Computed values

Crystal & Space group & Theory & Remark & max. atomic spin moment m$_s$ [Bohr magnetons] \\
\hline
cubic Mo$_4$CoGaS$_8$ & F$\bar{4}$3m & DFT-HSE06 & - & 1.569 \\
orthorhombic La$_4$MnPdN$_4$ & Cmmm & DFT-r2SCAN & doubtful: two programs disagree under PBEsol & 3.600 \\
rhombohedral PbReF$_6$ & R$\bar{3}$m & AM05 & - & 1.403 \\
monoclinic AgCrP$_2$S$_6$ & P2/c & HSE03 & not the ground state & 3.043 \\